Computed values

crystal & case & theory & remark & result \\
\hline
amorphous HfO$_2$ surface with an OH density of 6.7 nm⁻² & bis(ethylcyclopentadienyl)ruthenium adsorbed on a full inhibitor layer of aniline (bound by aniline + OH* → C6H6N* + H2O; 4.2 per nm²), less one molecule per cell,, simulation cell cross-section 1.19 nm² & transition-state theory on ωB97M-V//r2SCAN+rVV10 & not checked against measurements; one patch of a glass that a learned potential made; with estimated vibrations & Arrhenius activation energy of molecular desorption (250 °C) 0.82 eV; log10 of the rate constant of molecular desorption in s⁻¹ (150 °C) 8.4; log10 of the rate constant of molecular desorption in s⁻¹ (250 °C) 10.3; log10 of the rate constant of molecular desorption in s⁻¹ (350 °C) 11.6 \\
wurtzite AlN with Zn on 8.33% of the cation sites and Zr on 8.33% of the cation sites & (0001) film at +1% biaxial strain, one quasi-random Al40Zn4Zr4N48 cell & r2SCAN+rVV10 & this method missed its lab check & optical permittivity perpendicular to c 4.72; optical permittivity along c 4.98 \\
Si$_2$Cl$_6$_ad → 2 SiCl$_3$_ad on Ni/Si-terminated NiSi(111) & - & rev-vdW-DF2 & this method missed its lab check; only an estimate, as no saddle converged & activation barrier from the adsorbed reactant 0.71 eV; energy of the transition state relative to the gas-phase reactant 0.17 eV \\
HCOOH* → CHOH* + O* on Ir(211) & - & r2SCAN+rVV10//rev-vdW-DF2 & the same calculation in rev-vdW-DF2 missed its lab check & activation barrier from the adsorbed reactant 0.68 eV; energy of the transition state relative to the gas-phase reactant -0.67 eV \\
wurtzite AlN with Sc on 41.7% of the cation sites, with the dopants filling adjacent basal planes in turn & stress-free, Al28Sc20N48 cell, uniform polarization reversal through the layered hexagonal structure & r2SCAN+rVV10 & not checked against measurements & switching barrier 52.2 meV per formula unit; energy of the reversed state relative to the start, with the dopants left in place -8.1 meV per formula unit \\
ZnEt2 adsorbed on bare β-Ga2O3(010) & associative (non-dissociative) adsorption at 0.73 nm⁻² & rev-vdW-DF2//r2SCAN+rVV10 & not checked against measurements; the surface is metastable, as it has a lower form; at best metastable, as a reacted form is lower in r2SCAN+rVV10 & adsorption energy (negative if bound) -1.78 eV \\
ZrCl$_4$ on am-SiO$_2$ with a surface OH concentration of 4.1×10¹⁴ cm⁻² & associative (non-dissociative) adsorption at 0.69 nm⁻² & RPBE-D3//r2SCAN+rVV10 & the same calculation in r2SCAN+rVV10 missed its lab check; distant slab atoms move, so it may depend on the cell's size; one small patch, and a learned potential made the glass; the surface is metastable, as it has a lower form & adsorption energy (negative if bound) -0.88 eV \\
β-Si$_3$N$_4$(0001) with surface densities of 6.0 nm⁻² for NH$_2$ and 6.0 nm⁻² for NH & loss peak (mostly the N-H stretch of weakly hydrogen-bonded NH bonded to two Si) in the infrared difference spectrum (after less before, reacting groups only, field normal to the surface, 20 cm-1 line width) of the step N-H* + MoCl5 → N-MoCl4* + HCl, supercell cross-section 1.5 nm² & r2SCAN+rVV10 & not checked against measurements; the product may have lower forms & infrared intensity lost (per cell, as that of one line of the same height) 22 km/mol \\